Simulation summary

Compound & Functional & Remark & Segregation energy relative to the same defect in bulk NiAl (negative = favourable) [eV] \\
\hline
diffusion of the pair of substitutional Pd and a vacancy on Ni sites along the Σ3 (111)[1$\bar{1}$0] symmetric tilt grain boundary in CsCl-type NiAl & RPBE & not checked against measurements & -0.39 \\